DFT results

hydroxylated monoclinic ZrO2(-111), with 4.5 bridging OH per nm², band of the O-H stretch of OH bonded to Hf and two Zr (one mode per cell) at the reacting site before the step O-HfCl3* + H2O → O-HfCl2(OH)* + HCl (earlier: HfCl4 binds at O-H and loses Cl as HCl), 1.3 nm² cell | r2SCAN+rVV10 | bond length averaged over the stretching bonds 0.967 angstrom | k_∥ (Cartesian, interatomic, along the bond) 47.0 eV/Å²
otherwise H-covered Si(110), band of the Si-H stretch of SiH bonded to Ge and two Si (one mode per cell) beside the reacting site before the step SiH3CH3(g) → SiH2CH3* + H* (at two bonded surface atoms (bare Ge and bare Ge)), 1.3 nm² cell | r2SCAN+rVV10 | bond length averaged over the stretching bonds 1.497 angstrom | k_∥ (Cartesian, interatomic, along the bond) 15.6 eV/Å²
α-cristobalite SiO2(101) slab bearing 4.9 single silanols (≡Si-OH) per square nanometer of surface, band of the O-H stretch of hydrogen-bonded OH bonded to Si (2 modes per cell) at the reacting site before the step Hf-O-H* + GaMe3 → Hf-O-GaMe2* + CH4 (earlier: HfCl4 binds at O-H and loses Cl as HCl, then H2O replaces the grafted group's Cl with OH, releasing HCl (three times)), 1.6 nm² surface cell | GGA-PBEsol | bond length averaged over the stretching bonds 1.004 angstrom
bare AlN(10-10) surface, band of the Al-O stretch of O bonded to Al and Mo (mixed with the Mo-O stretch of O bonded to Al and Mo; one mode per cell) at the reacting site after the step MoO2Cl2 → MoO2Cl* + Cl*, 0.9 nm² surface cell | GGA-PBEsol (remark: the product may have lower forms) | bond length averaged over the stretching bonds 1.769 angstrom
adsorbate-free Al(111), band of the C-C stretch of CH bonded to two C (mixed with the bend of CH bonded to two C; the highest in wavenumber of 4 such; one mode per cell) at the reacting site after the step RuCp2 → Ru(C5H5)* + C5H5*, 1.1 nm² surface cell | r2SCAN+rVV10 (remark: the product may have lower forms) | bond length averaged over the stretching bonds 1.395 angstrom | k_∥ (Cartesian, interatomic, along the bond) 31.9 eV/Å² | relative contribution of the named vibration to the band 61 %
bare GaAs(110), band of the symmetric N-C stretch of CH3 bonded to N (one mode per cell) at the reacting site after the step SiMe3(NMe2) → SiMe3* + NMe2*, 1.4 nm² cell | rev-vdW-DF2 (remark: the product may have lower forms) | bond length averaged over the stretching bonds 1.448 angstrom
Ru(0001), with a quarter layer of O in hcp hollows (2×2), band of the antisymmetric C-H stretch of CH3 bonded to O (2 modes per cell) at the reacting site after the step MeOH → OMe* + H* (MeOH dissociates at a bond to H), 1.0 nm² surface cell | GGA-PBEsol (remark: the product may have lower forms) | bond length averaged over the stretching bonds 1.103 angstrom
amorphous InGaZnO4 with 6.9 OH per nm², band of the O-H stretch of OH bonded to Ga and In (one mode per cell) at the reacting site before the step O-H* + TiCl4 → O-TiCl3* + HCl, 1.2 nm² cell | GGA-PBEsol (remark: one small patch, and a learned potential made the glass) | bond length averaged over the stretching bonds 0.975 angstrom
bare beta-Si3N4 (0001), band of the antisymmetric N-C stretch of CH3 bonded to N (mixed with the rock of CH3 bonded to N; one mode per cell) at the reacting site after the step SiMe3(NMe2) → SiMe3* + NMe2*, 1.5 nm² surface cell | GGA-PBEsol (remark: the product may have lower forms) | bond length averaged over the stretching bonds 1.447 angstrom
HfO2(-111) (monoclinic, clean surface), band of the antisymmetric Hf-O stretch of O bonded to three Hf (mixed with the skeletal bend at Hf bonded to seven O; one mode per cell) at the reacting site before the step HfCl3* → HfCl2* + Cl* (earlier: HfCl4 dissociates at its bond to Cl), 1.3 nm² surface cell | r2SCAN+rVV10 | bond length averaged over the stretching bonds 1.950 angstrom | k_∥ (Cartesian, interatomic, along the bond) 16.4 eV/Å² | relative contribution of the named vibration to the band 48 %
α-Al2O3(0001) (hydroxylated, bridging OH: 15.3 nm⁻²), band of the antisymmetric Mo-F stretch of F bonded to Mo (one mode per cell) at the reacting site after the step O-H* + O-MoF5* → (O)2MoF4* + HF (earlier: MoF6 binds at O-H and loses F as HF), 1.4 nm² surface cell | rev-vdW-DF2 (remark: the product may have lower forms) | bond length averaged over the stretching bonds 1.944 angstrom
bare Ir(111), band of the symmetric Ir-C stretch of C bonded to three Ir and O (mixed with the skeletal bend at Ir bonded to C and 9 Ir; skeletal bend at Ir bonded to C, Co and 9 Ir; one mode per cell) at the reacting site after the step CoCp(CO)2 → Co(C5H5)(CO)* + CO*, 1.0 nm² cell | GGA-PBEsol (remark: the product may have lower forms) | bond length averaged over the stretching bonds 2.100 angstrom
TiN(111) surface with a complete O layer in place of the next N layer and H on a third of the O atoms, band of the symmetric Ti-O stretch of O bonded to three Ti (mixed with the symmetric Ti-O stretch of OH bonded to three Ti; the higher in wavenumber of 2 such; one mode per cell), 0.9 nm² surface cell | rev-vdW-DF2 (remark: an idealized termination) | bond length averaged over the stretching bonds 1.976 angstrom
O/W(110) (2×1), 0.5 ML in threefold hollow sites, band of the antisymmetric W-O stretch of O bonded to Si and three W (the lower in wavenumber of 2 such; one mode per cell) at the reacting site after the step SiMe3(NMe2) → SiMe3* + NMe2*, 1.1 nm² surface cell | rev-vdW-DF2 (remark: the product may have lower forms) | bond length averaged over the stretching bonds 2.269 angstrom
clean Ge(001)-(2×1) surface, band of the Ge-Si stretch of SiH2 bonded to C and Ge (one mode per cell) at the reacting site after the step SiH3CH3(g) → SiH2CH3* + H* (at the two atoms of one dimer (bare Ge and bare Ge)), 2.6 nm² surface cell | rev-vdW-DF2 (remark: the product may have lower forms) | bond length averaged over the stretching bonds 2.394 angstrom